First-principles data

| Crystal | Symmetry | Method | Result |
|---|---|---|---|
| Pd2CuZn8 | P-1 | r2SCAN | real dielectric function ε_1(633 nm) -11; Im(ε) at 633 nm 15 |
| TaMnRh6 | P4/mmm | r2SCAN | modulus of the Mn atomic spin moment with SO coupling 3.85 μ_B |
| YSc3Ga2 | Pmc2_1 | r2SCAN | ⟨q_Bader⟩(Y) 1.45 e; ⟨q_Bader⟩(Sc) 1.26 e; ⟨q_Bader⟩(Ga) -2.61 e |
| CsEu(BH4)3 | P2_12_12 | r2SCAN | electron m* (∥ c) 0.47 m0; electron m* (∥ a) 1.0 m0; electron effective mass along b 1.9 m0 |
| Y2ScSbO7 | Imma | r2SCAN | electron m* (∥ c) 0.57 m0; electron m* (∥ a) 0.59 m0; electron effective mass along b 0.62 m0 |
| ZrTi5Fe6 | Cmmm | r2SCAN | average interband dielectric loss factor ε″ over the 800–2500 nm band 21 |
| C13H18N2O3Sn | P-1 | r2SCAN+rVV10 | hole effective mass at 6° from [011] 3.1 m0; hole effective mass at 12° from [01−1] 8.9 m0; hole eff. mass (7° from bc-plane normal) 21 m0 |
| C6H18Cl4P2W | P2_1/c | r2SCAN+rVV10 | ⟨q_Bader⟩(W) 1.86 e; ⟨q_Bader⟩(C) -0.69 e; ⟨q_Bader⟩(P) 1.77 e; ⟨q_Bader⟩(H) 0.06 e; ⟨q_Bader⟩(Cl) -0.59 e |
| Co2Pd6Cu | Fmmm | r2SCAN | NN Co–Pd separation 2.61 Å; NN Pd–Cu separation 2.61 Å |
| Ba2Pd3Zn | Pmm2 | r2SCAN | volume 26 Å^3/atom |
| LuNiAl4 | Cmcm | r2SCAN | volume 17 Å^3/atom |
| Ta2NiB2 | Immm | r2SCAN | ε″ (interband, 0.5 eV) 36; ε″ (interband, 0.75 eV) 36; ε″ (interband, 1 eV) 34; ε″ (interband, 1.25 eV) 30; ε″ (interband, 1.5 eV) 23; ε″ (interband, 2 eV) 17 |